DFT results

PBEsol gives LiZn<sub>2</sub>AlO<sub>4</sub> [#121] a static dielectric constant ε<sub>0</sub> of 7.4.